DFT results

Q: What does HSE06 on r2SCAN geometries give for an O atom (bonded to 1 In, 1 Ga and 1 Zn; 3.32 Å from the defect) at interstitial H (charge -1; as H on metal; nearest metals In at 1.9 Å, In at 2.0 Å, In at 3.6 Å, In at 3.7 Å and In at 3.7 Å) in amorphous InGaZnO4 of low density (5.53 g/cm³) (remark: such values missed their lab check; a learned potential made the glass; usually not the lowest form at this charge)?
A: The C_Q (e²qQ/h) of ¹⁷O is -5.62 MHz.

Q: What does HSE06 on r2SCAN geometries give for an O atom (bonded to 2 In and 1 Ga at 1.86 to 2.20 Å) in amorphous In-Ga-Zn oxide (In:Ga:Zn = 1:3:2) (defect-free, quenched sample 5) (remark: such values missed their lab check; a learned potential made the glass)?
A: The C_Q (e²qQ/h) of ¹⁷O is -4.21 MHz.

Task: estimate the r2SCAN with semicore states result for an O atom (bonded to 2 In and 2 Zn at 2.08 to 2.22 Å) in a-In–Ga–Zn–O with cation ratio In:Ga:Zn = 2:1:1 (pristine, quenched model 2) (remark: such values missed their lab check; a learned potential made the glass).
Answer: C_Q (e²qQ/h) of ¹⁷O 2.05 MHz

Task: estimate the LAK on r2SCAN geometries result for an O atom (bonded to 2 Ga and 1 Zn; 3.23 Å from the defect) at an O vacancy (charge +2; the missing O was bonded to 2 Ga and 1 Zn; nearest metals Ga at 2.1 Å, Zn at 2.4 Å, Zn at 3.1 Å, Ga at 3.2 Å and Zn at 3.5 Å) in amorphous In-Ga-Zn oxide (In:Ga:Zn = 1:1:2) (remark: such values missed their lab check; a learned potential made the glass).
Answer: C_Q (e²qQ/h) of ¹⁷O 5.04 MHz

Q: What does HSE06 on r2SCAN geometries give for an O atom (bonded to 3 Ga at 1.84 to 2.00 Å) in amorphous InGaO_x (In/Ga = 1/5) (pristine, quenched model 2) (remark: such values missed their lab check; a learned potential made the glass; the sign means little, as η is near 1)?
A: The C_Q (e²qQ/h) of ¹⁷O is 3.86 MHz.

Task: estimate the HSE06 on r2SCAN geometries result for an O atom (bonded to 3 Ga; to 4 Ga without the defect; 2.76 Å from the defect) at interstitial H (charge -1; as H on metal; nearest metals Ga at 1.6 Å, Ga at 1.9 Å, Ga at 2.8 Å, Ga at 2.9 Å and Ga at 2.9 Å) in amorphous-phase Ga2O3 (remark: such values missed their lab check; a learned potential made the glass; usually not the lowest form at this charge).
Answer: C_Q (e²qQ/h) of ¹⁷O 2.14 MHz

Q: What does LAK on r2SCAN geometries give for an O atom (bonded to 1 In, 1 Ga and 1 Zn; to 1 In and 2 Ga without the defect; 3.18 Å from the defect) at an O vacancy holding one H (charge +1; as H on metal; the missing O was bonded to 2 In, 1 Ga and 1 Zn; nearest metals In at 1.8 Å, Zn at 2.2 Å, Ga at 2.2 Å, In at 2.5 Å and Zn at 3.4 Å) in a-In–Ga–Zn–O with cation ratio In:Ga:Zn = 1:3:6 (remark: such values missed their lab check; a learned potential made the glass; includes a lasting rearrangement of the glass)?
A: The C_Q (e²qQ/h) of ¹⁷O is 3.45 MHz.

Q: What does LAK on r2SCAN geometries give for an O atom (bonded to 2 In, 1 Ga and 1 Zn; 3.24 Å from the defect) at an O vacancy (charge +2; the missing O was bonded to 2 In, 1 Ga and 1 Zn; nearest metals Zn at 1.9 Å, Ga at 2.0 Å, In at 2.4 Å, In at 2.6 Å and Ga at 3.3 Å) in a-In–Ga–Zn–O with cation ratio In:Ga:Zn = 2:1:2 (remark: such values missed their lab check; a learned potential made the glass; the sign means little, as η is near 1)?
A: The C_Q (e²qQ/h) of ¹⁷O is -2.69 MHz.

Task: estimate the LAK on r2SCAN geometries result for an O atom (of a hydroxyl; neighbours In at 2.10 Å (which has 6 O), In at 2.20 Å (6 O), In at 2.27 Å (6 O); H at 1.037 Å; 1.04 Å from the defect) at interstitial H (charge +1; as a hydroxyl; nearest metals In at 2.5 Å, In at 2.6 Å, In at 2.8 Å, In at 2.9 Å and In at 2.9 Å) in a-In–Ga–Zn–O with cation ratio In:Ga:Zn = 10:1:1 (remark: such values missed their lab check; a learned potential made the glass; the structure isn't a minimum in HSE06; includes a lasting rearrangement of the glass).
Answer: C_Q (e²qQ/h) of ¹⁷O 4.07 MHz and EFG asymmetry parameter η 0.49

Q: What does LAK on r2SCAN geometries give for an O atom (bonded to 1 In and 2 Ga at 1.83 to 2.16 Å) (the higher in coupling of 2 such) in amorphous In-Ga-Zn oxide (In:Ga:Zn = 1:4:1) (defect-free, quenched sample 1) (remark: such values missed their lab check; a learned potential made the glass)?
A: The C_Q (e²qQ/h) of ¹⁷O is 5.08 MHz.

Task: estimate the LAK on r2SCAN geometries result for an O atom (bonded to 4 In; 3.67 Å from the defect) at an O vacancy (charge 0; the missing O was bonded to 2 In and 2 Zn; nearest metals In at 2.1 Å, Zn at 2.1 Å, Zn at 2.6 Å, In at 3.2 Å and In at 3.5 Å) in a-In–Ga–Zn–O with cation ratio In:Ga:Zn = 4:2:3 (remark: such values missed their lab check; a learned potential made the glass; it may ionize in a larger cell; includes a lasting rearrangement of the glass).
Answer: C_Q (e²qQ/h) of ¹⁷O 3.13 MHz

Q: What does HSE06 on r2SCAN geometries give for an O atom (bonded to 3 In; 3.08 Å from the defect) at an O vacancy holding two H (charge +2; as one H on metal and a hydroxyl; the missing O was bonded to 2 In and 1 Ga; nearest metals In at 2.1 Å, In at 2.4 Å, Ga at 2.4 Å, Ga at 3.2 Å and Zn at 3.5 Å) in a-In–Ga–Zn–O with cation ratio In:Ga:Zn = 3:1:2 (remark: such values missed their lab check; a learned potential made the glass)?
A: The C_Q (e²qQ/h) of ¹⁷O is 6.37 MHz.